DFT results

HSE run on Pd3YMg2 (P4/mmm) finished: bulk modulus = 91 GPa
SevenNet-l3i5 (machine-learned potential) run on CuAu4Ni (P4/mmm) finished: bulk modulus = 113 GPa
PET-OMat-S (machine-learned potential) run on RbAuS2 (Pmmm) finished: bulk modulus = 24 GPa
GGA-PBEsol run on Ga4Co6VMn (C2/m) finished: bulk modulus = 208 GPa
GFN1-xTB (tight binding) run on W3S5Se (P3m1) (remark: doubtful: it relaxed to a cell whose proportions differ from the given one's by over 8%) finished: bulk modulus = 61 GPa
GGA-PBEsol run on Zn4Cd2S3Se3 (P3m1) finished: bulk modulus = 64 GPa
vdW-DF-cx run on RbCN (Pmmn) finished: bulk modulus = 17 GPa
HSE run on AuNb (P4/mmm) finished: bulk modulus = 195 GPa
MACE-MPA-0 (machine-learned potential) run on ordered HgS0.6Te0.4 (I-4m2) finished: bulk modulus = 40 GPa
PET-OMat-S (machine-learned potential) run on GaZnAu2La (I-4m2) (remark: doubtful: it relaxed to a cell whose proportions differ from the given one's by over 8%) finished: bulk modulus = 83 GPa
HSE run on GaAlLu6N2 (Fm-3m) finished: bulk modulus = 103 GPa
PET-OMat-S (machine-learned potential) run on Ni3Cd2Si (R-3m) finished: bulk modulus = 138 GPa